Simulation summary

| Formula | Symmetry | Theory | Result |
|---|---|---|---|
| Y4PtS2 | Cmcm | DFT-r2SCAN | spectral bandwidth of optical hyperbolicity 0.00 eV; chroma in the L*a*b* color space 10; L* 67; CIELAB a* 4; CIELAB yellow-blue coordinate b* 9; minimum plasma energy over polarizations 1.53 eV |
| lanthanum scandium oxide La2Sc2O | P4/mmm, #123 | DFT-r2SCAN | spectral bandwidth of optical hyperbolicity 0.00 eV; chroma in the L*a*b* color space 4; L* 79; CIELAB a* 4; CIELAB yellow-blue coordinate b* 1; minimum plasma energy over polarizations 3.48 eV |
| lutetium zirconium titanium nitride Lu5Zr2TiN8 | P-3m1, #164 | DFT-r2SCAN | spectral bandwidth of optical hyperbolicity 0.00 eV; chroma in the L*a*b* color space 12; L* 61; CIELAB a* 9; CIELAB yellow-blue coordinate b* 7; minimum plasma energy over polarizations 3.04 eV |
| lithium bismuth telluride LiBi3Te2 | R-3m, #166 | r2SCAN+rVV10 | spectral bandwidth of optical hyperbolicity 0.00 eV; chroma in the L*a*b* color space 4; L* 81; CIELAB a* -1; CIELAB yellow-blue coordinate b* -4; planar-surface αs 45 % |